crystal & space group & functional & result \\
\hline
Ni3Pt2O8 & C2/m & r²SCAN+U & total magnetic moment per atom 0.0 μB per atom \\
LaWRu4Ge3 & #107 & r²SCAN & E_form -0.5 eV atom⁻¹ \\
LiMn2O3(OH)3 & #8 & r²SCAN & ρ 3.66 g/cm3; E_coh 4.38 eV atom⁻¹ \\
BaCdS2 & Pnma & r²SCAN & total magnetic moment per atom 0.0 μB per atom \\
Li3Hg & #214 & r²SCAN & ρ 4.89 g/cm3; energy relative to competing phases 75 meV/atom; E_coh 1.51 eV atom⁻¹; N(EF) 0.31 per eV per atom \\
Er2RhGe2 & C2/m & GGA-PBE & ρ 9.53 g/cm3; energy relative to competing phases -4 meV/atom; N(EF) 0.45 per eV per atom \\
Zn2Si2As3P & #5 & r²SCAN & average volume per atom 21 Å3/atom \\
La2FeGaO6 & #38 & r²SCAN & ρ 5.81 g/cm3; E_coh 5.97 eV atom⁻¹ \\